At the GGA-PBEsol level, non-crystalline Ti48Si12O40 (melt-quenched) (remark: a learned potential made the glass) shows a g(EF) of 0.54 states/(eV atom).